Zr$_8$C$_4$N$_4$H [Imm2], spin-unpolarized by r2SCAN meta-GGA -> density 6.81 g/cm³, cohesive energy 7.07 eV/atom, states at Fermi level 0.246 per eV per atom